DFT results

crystal, space group, theory, quadrupole coupling size (Ti) [MHz], highest NQR line (Ti) [MHz], field gradient Vzz (Sn) [×10²¹ V/m²], field gradient's asymmetry (Sn), field gradient Vzz (C) [×10²¹ V/m²], field gradient's asymmetry (C)
CHfSnTi2, P4/mmm, r²SCAN, 70.6, 15.0, 5.51, 0.11, 0.62, 0.07